Calculated properties

When FeTiO3 (R-3) is measured, the ordered moment is 4 μB (for Fe, approximate, neutron diffraction). We ran r2SCAN+U on FeTiO3 (P-1) and found that its largest atom-resolved magnetic moment is 3.42 μB, its spontaneous magnetization is 0.00 T and its energetic preference for ferromagnetism over the lowest-lying alternative ordering is -3 meV per magnetic atom.
We ran rev-vdW-DF2 on Na3PbF6 (R3) (remark: the magnetic order is undecided) and found that its largest atom-resolved magnetic moment is 0.14 μB, its spontaneous magnetization is 0.06 T, its absolute spin polarisation at the Fermi level is 49 % and its energetic preference for ferromagnetism over the lowest-lying alternative ordering is 2.9 meV per magnetic atom.
We ran r2SCAN+rVV10 on BaLaCrS4 (I4mm) and found that its largest atom-resolved magnetic moment is 2.61 μB, its spontaneous magnetization is 0.00 T and its energetic preference for ferromagnetism over the lowest-lying alternative ordering is -41 meV per magnetic atom.
When Fe4ZnB4 (Pmmn) is calculated with DFT (r2SCAN), the largest atom-resolved magnetic moment is 2.08 μB, the spontaneous magnetization is 1.13 T, the absolute spin polarisation at the Fermi level is 39 % and the energetic preference for ferromagnetism over the lowest-lying alternative ordering is 6 meV per magnetic atom.
We ran DFT (r2SCAN) on Li2BaCu (P-6m2) and found that its largest atom-resolved magnetic moment is 0.14 μB, its spontaneous magnetization is 0.01 T, its absolute spin polarisation at the Fermi level is 19 % and its energetic preference for ferromagnetism over the lowest-lying alternative ordering is 265 meV per magnetic atom.
We ran DFT (r2SCAN) on TaSeS (P63mc) (remark: the magnetic order is undecided) and found that its largest atom-resolved magnetic moment is 0.34 μB, its spontaneous magnetization is 0.13 T, its absolute spin polarisation at the Fermi level is 50 % and its energetic preference for ferromagnetism over the lowest-lying alternative ordering is 1 meV per magnetic atom.
When Ni3Zn (Pm-3m) is calculated with DFT (r2SCAN), the largest atom-resolved magnetic moment is 0.54 μB, the spontaneous magnetization is 0.39 T, the absolute spin polarisation at the Fermi level is 57 % and the energetic preference for ferromagnetism over the lowest-lying alternative ordering is 49 meV per magnetic atom.
When α-MnSe (Fm-3m) is calculated with DFT (r2SCAN), the largest atom-resolved magnetic moment is 4.37 μB, the spontaneous magnetization is 0.00 T and the energetic preference for ferromagnetism over the lowest-lying alternative ordering is -94 meV per magnetic atom.